[r²SCAN+rVV10] (3 OH + 1 H2O) per 4 top Ga atoms on GaN(0001), inhibitor layer of butanethiol (bound by BuSH + OH* → C4H9S* + H2O), lateral cell area 1.05 nm², 1.0 molecules per square nanometre (remark: the slab has a lower form; this layer may not form): mean S-Ga bond length to the surface = 2.28 Å, mean fragment charge (Bader) for the largest adsorbed piece of a molecule = -0.46 e, change in the surface-normal dipole moment per cell compared with the uninhibited surface, positive if its positive end is on the vacuum side = 0.10 e Å